Calculations on the reaction Sb(OH)(g) → Sb(g) + OH(g) with PBE0-D3(BJ)//ωB97X-D3(BJ) (remark: not checked against measurements) yield a 0 K bond dissociation energy of 3.00 eV.
With r2SCAN-D4//ωB97X-D3(BJ), we obtain for the gas-phase dissociation RuCpEt(CO) → RuCpEt + CO (remark: not checked against measurements) a 0 K bond dissociation energy of 2.58 eV.
Calculations on the gas-phase dissociation Rh(OMe)3 → Rh(OMe)2 + OCH3 with CCSD(T)//ωB97X-D3(BJ) (remark: not checked against measurements) yield a 0 K bond dissociation energy of 2.38 eV.
With CCSD(T)//ωB97X-D3(BJ), we obtain for the reaction Fe(PF$_{3}$)(g) → Fe(g) + PF$_{3}$(g) (remark: not checked against measurements; a ground state's spin is unsure) a 0 K bond dissociation energy of -0.15 eV.
Calculations on the gas-phase dissociation Al(iPr) → Al + iPr with r2SCAN-D4//ωB97X-D3(BJ) (remark: not checked against measurements) yield a 0 K bond dissociation energy of 2.26 eV.
With r2SCAN-D4//ωB97X-D3(BJ), we obtain for the vapor-phase elimination of atomic F from OsO$_{3}$F$_{2}$ to give OsO$_{3}$F (remark: not checked against measurements) a 0 K bond dissociation energy of 3.39 eV.
With B2GP-PLYP-D3(BJ)//ωB97X-D3(BJ), we obtain for the gas-phase dissociation GaH2(NMe2) → GaH2 + NMe2 (remark: not checked against measurements) a 0 K bond dissociation energy of 3.52 eV.
Calculations on the vapor-phase elimination of atomic O from NiO(OH) to give Ni(OH) with PBE0-D3(BJ)//ωB97X-D3(BJ) (remark: not checked against measurements) yield a 0 K bond dissociation energy of 3.85 eV.
Calculations on the gas-phase dissociation Si(NHtBu) → Si + NHtBu with ωB97M-V//ωB97X-D3(BJ) (remark: not checked against measurements) yield a 0 K bond dissociation energy of 4.21 eV.
With B2GP-PLYP-D3(BJ)//ωB97X-D3(BJ), we obtain for the reaction In(AsH$_{3}$)(g) → In(g) + AsH$_{3}$(g) (remark: not checked against measurements) a 0 K bond dissociation energy of 0.11 eV.
Calculations on the gas-phase dissociation ScCl3(NHMe2) → ScCl2(NHMe2) + Cl with B2GP-PLYP-D3(BJ)//ωB97X-D3(BJ) (remark: not checked against measurements) yield a 0 K bond dissociation energy of 5.49 eV.
With PBE0-D3(BJ)//ωB97X-D3(BJ), we obtain for the vapor-phase elimination of atomic I from TaI$_{2}$ to give TaI (remark: not checked against measurements; includes a large, rough spin-orbit shift; a ground state's spin is unsure) a 0 K bond dissociation energy of 3.93 eV.